According to r2SCAN on a learned potential's geometries, one hydrogen atom introduced into the amorphous Pd80Si20 structure (mean of the model structures) (remark: a learned potential made the glass; too high, as those sites weren't relaxed in DFT) has a median energy of its other sites above the most stable of 0.27 eV.
According to r2SCAN on a learned potential's geometries, an extra O atom in amorphous Ta50Si20N30 (mean over cells) (remark: a learned potential made the glass; too high, as those sites weren't relaxed in DFT) has a median energy of its other sites above the most stable of 2.02 eV.
According to r2SCAN on a learned potential's geometries, one oxygen atom introduced into the amorphous Ru72B28 structure (mean of the model structures) (remark: a learned potential made the glass; too high, as those sites weren't relaxed in DFT) has a median energy of its other sites above the most stable of 1.51 eV.
According to r2SCAN on a learned potential's geometries, one chlorine atom introduced into the amorphous TaN structure (mean of the model structures) (remark: a learned potential made the glass; too high, as those sites weren't relaxed in DFT) has a median energy of its other sites above the most stable of 4.07 eV.